Calculated properties

crystal, space group, system, theory, remark, result
KAlSeTe, I2₁2₁2₁, keeping the AgAlSeTe lattice, DD-r2SCANH, -, computed lowest direct band-gap energy E_dir 3.768 eV
Pt2Cd2SSe3, R3m, -, SevenNet-l3i5 (machine-learned potential), -, formation energy from the elements -0.25 eV atom⁻¹
tellurium dioxide (TeO₂), Fdd2, pressurized to 10 GPa, hybrid DFT (HSE06), -, volumetric strain -17.62 %
TiMo₂Sb, Ama2, -, PET-OMat-S (machine-learned potential), -, bulk modulus B 182 GPa
Sc₃GaN, Pm3̄m, -, DFT (PBEsol), -, density of states N(E) averaged over approximately EF ± 0.4 eV 0.425 states/eV per atom
CdGa₃, P4/mmm, keeping the MgGa₃ lattice, DFT (r2SCAN), -, density of states N(E) averaged over approximately EF ± 0.2 eV 0.305 states/eV per atom; average Fermi velocity 14.95 10⁵ m/s
Rb2ZnCl4, I4/mmm, -, DFT (PBEsol), -, elastic stiffness coefficient c13 15.18 GPa; elastic stiffness coefficient c33 42.28 GPa; elastic stiffness coefficient c44 6.05 GPa; Poisson's ratio (Hill) 0.308; isotropic aggregate VP 3.278 km/s; vt (polycrystal) 1.725 km/s
RbCsI₂Se₆, Pm, -, hybrid DFT (HSE06), doubtful, formation energy from the elements -0.44 eV atom⁻¹
HfTiSSe₃, P3m1, pressurized to 1.5 GPa, DFT (LDA), -, density of states N(E) averaged over approximately EF ± 0.2 eV 0.200 states/eV per atom
Rb₄OSe, P4/mmm, -, r2SCAN+D4, -, "minimum optical phonon frequency ω_min at the Γ point (imaginary modes negative) 31.52 cm-1; one-third of the trace of the high-frequency dielectric tensor 3.229; n_avg (long-wavelength limit, mean over directions) 1.797"
Ba₂SrAg, P4/mmm, -, DFT (r2SCAN), -, formation energy from the elements -0.13 eV atom⁻¹
Y₂H₂ClI₃, P3m1, -, PET-OMat-S+D3(BJ) (machine-learned potential), -, volume 24.1 Å³/atom
LuScCu₂O₄, P3̄m1, -, r2SCAN+D3(BJ), -, formation energy from the elements -2.57 eV atom⁻¹
As4S5, P21, on the lattice of P4S5, DD-RSH-CAM, -, computed lowest direct band-gap energy E_dir 2.706 eV
Ba₄PbO₅, I4, "+3% biaxial strain in (001), no Poisson relaxation", SCAN+rVV10, -, E_strain 17.67 meV per atom; mean in-plane normal stress in the tension-positive convention 4.535 GPa
RbAuI₂, P6₃/mmc, -, DFT (r2SCAN), -, formation energy from the elements -0.96 eV atom⁻¹
TaZnAl, P4/nmm, -, DFT (r2SCAN), -, resistivity ρ at 300 K 21.2 micro-ohm cm
NaLi2TaO4, C2/m, -, DFT (LDA), -, formation energy from the elements -2.67 eV atom⁻¹
Gd3ScO, Pm-3m, "+2.4% biaxial strain in the (001) plane, other dimensions held", rMS-RPBEl, not the ground state, computed bandgap 0.00 eV
BaRaCaSeO₆, F4̄3m, -, DD-RSH-CAM, -, computed bandgap 5.76 eV
Sr2CN2ClBr, Cm, -, MACE-MPA-0 (machine-learned potential), -, volume 22.6 Å³/atom
V₃Zn₆Al₂Ga, C2/m, pressurized to 6 GPa, PET-OMAD-S (machine-learned potential), -, volume 13.0 Å³/atom
Cu₂CdSiSe₃Te, Cm, -, DFT (PBEsol), without LO-TO splitting, maximum zone-center phonon frequency (no LO-TO splitting) 389 cm-1
Cd₇S₅Se₂, R3m, -, Stillinger-Weber (force field), -, volume 25.6 Å³/atom